{"formula": "α-cristobalite SiO2(101) with 4.9 single silanols per nm²", "case": "reaction O-Sn(NMe2)3* + H2O2 → O-Sn(NMe2)2(OOH)* + HNMe2 (co-reactant's ligand exchange; following O-H* + Sn(NMe2)4 → O-Sn(NMe2)3* + HNMe2; the grafted Sn is bonded to one O of the surface), 1.63 nm² cell", "xc": "r2SCAN+rVV10", "remark": "this method missed its lab check on barriers", "barrier height ΔE‡ referenced to the adsorbed reactant state [eV]": 0.09, "saddle-point energy relative to the reactant asymptote [eV]": -0.89, "E(TS) − E(adsorbed products) [eV]": 0.37, "overall barrier for reaction and desorption, taken as the largest uphill energy difference from any earlier to any later state [eV]": 0.96}
{"formula": "otherwise Cl-covered Ge(001)-2×1", "case": "reaction Ge2H6(g) → Ge2H5* + H* (dissociative adsorption) at the two atoms of one dimer (bare Ge and bare Ge), 2.56 nm² cell", "xc": "r2SCAN+rVV10", "remark": "this method missed its lab check on barriers", "forward reaction barrier from the adsorbed state [eV]": 0.57, "ΔETS with reactants at infinite separation as reference [eV]": -0.28, "reverse activation barrier Ea(rev) [eV]": 1.69}